Computed values

Compound & Symmetry & Theory & Remark & ΔH_mix relative to Na2CoSnO4 (P2/m) and Li2CoSnO4 (P2/m) [meV/atom] \\
\hline
NaLiCoSnO4 & P2/m, No. 10 & PBEsol & doubtful: the cell and its end members may not have kept one structure & 30.80 \\